Simulation summary

tetragonal V2C (space group P4_2/mnm) was studied in DFT-r2SCAN, where its intermediate-to-maximum principal plasma frequency ratio equals 1, its solar absorptivity of a planar surface equals 42 %, its T_vis (daylight, 10 nm thick film) equals 20 %, its quasi-static Q_LSPR (−ε1/ε2) at 633 nm equals 0.00, its reflectance (633 nm) equals 53 % and its reflectance difference between polarizations at 633 nm equals 8 points.
Within DFT-r2SCAN, orthorhombic LiCa2Ge6 (space group Amm2) is found to have an intermediate-to-maximum principal plasma frequency ratio of 0.94, a solar absorptivity of a planar surface of 33 %, a T_vis (daylight, 10 nm thick film) of 32 %, a quasi-static Q_LSPR (−ε1/ε2) at 633 nm of 0.44, a reflectance (633 nm) of 67 % and a reflectance difference between polarizations at 633 nm of 37 points.